At the r2SCAN level, Hf1 Pd2 Zn1 (space group P4/mmm) shows a Hf 5d contribution to N(EF) in states per eV per Hf atom of 0.90, a Pd 4d contribution to N(EF) in states per eV per Pd atom of 0.27 and a Zn 3d contribution to N(EF) in states per eV per Zn atom of 0.008.